Calculated properties

HSE06 predicts that the oxygen vacancy near the interface between Al2O3 and In-terminated InAs(001) (4.5 Å into the amorphous Al2O3 from interface 2, the lower cation-terminated (001) face of InAs against Al2O3, at a site bonded to 3 Al) (remark: one site in one model; shallow levels aren't counted; includes a wider rearrangement of the stack; a nearby site is lower; a lower state of another sort isn't counted; a lower structure may be missing) has a stable charge state across the InAs band gap of 2 e.